PBEsol run on TaPt3Zn2 (P4/mmm) finished: C33 = 269.6 GPa, C44 = 107.6 GPa, νH = 0.319, longitudinal sound speed in the polycrystalline material = 4.443 km s⁻¹, vt (polycrystal) = 2.290 km s⁻¹, Debye temperature ΘD from the average sound velocity = 312.2 K
PBEsol run on Zr₂Sn (Cmmm) finished: Debye temperature ΘD from the average sound velocity = 296.7 K
HSE06 run on Mo3Cu (P2/m), on the lattice of Mo3Ag finished: computed band gap = 0.00 eV
HISS run on YPt2Cu (P4/mmm), on the lattice of YPt2Pd finished: min. optical phonon freq. at Γ (imag. as negative) = 49.05 cm⁻¹
r2SCAN run on SrGaTaS5 (C2/c) finished: mean distance between the sulfur site and the 2 closest atoms = 2.374 Å
r2SCAN+rVV10 run on Zr₂TaSi₆ (C222) finished: DOS within ~0.2 eV of EF = 0.261 states/eV per atom
HSE06 run on CsZn₄P₂As (P4/mmm) finished: computed direct band gap = 0.939 eV
PBEsol run on NbBiO5 (P4/n) finished: computed direct band gap = 0.581 eV
r2SCAN run on ScZr₂MgN (P4/mmm), cell parameters taken from ScZr₂ZnN finished: DOS within ~0.2 eV of EF = 0.412 states/eV per atom
HSE12 run on CsClI₆ (R3̄m) finished: computed band gap = 2.07 eV
MS-B86bl run on ordered Lu₂Pt₂Al₀.₅Ga₀.₅ (C2/m) finished: DOS within ~0.4 eV of EF = 0.591 states/eV per atom
PET-OMat-S+D3(BJ) (machine-learned potential) run on AgCd₂AlS₄ (I4̄2m) finished: K0 = 64 GPa